Simulation summary

ThFe3Al2 (Cmmm) was studied in r2SCAN, where its largest local moment equals 2.63 μB, its magnetization equals 0.84 T, its magnitude of the spin polarization at the Fermi level equals 25 % and its lowest energy among non-FM spin configurations, referenced to FM equals 47 meV per magnetic atom. Within r2SCAN, Ti₃Al₅ (Cmmm) (remark: the magnetic order is undecided) is found to have a largest local moment of 0.46 μB, a magnetization of 0.07 T, a magnitude of the spin polarization at the Fermi level of 29 % and a lowest energy among non-FM spin configurations, referenced to FM of 6 meV per magnetic atom. MgHf2Ni9 (R-3m) was studied in r2SCAN, where its largest local moment equals 0.27 μB, its magnetization equals 0.10 T, its magnitude of the spin polarization at the Fermi level equals 74 % and its lowest energy among non-FM spin configurations, referenced to FM equals 6 meV per magnetic atom. FeGeAsO₆ (P3̄1c) was studied in HSE06, where its largest local moment equals 4.14 μB, its magnetization equals 0.00 T and its lowest energy among non-FM spin configurations, referenced to FM equals -18 meV per magnetic atom.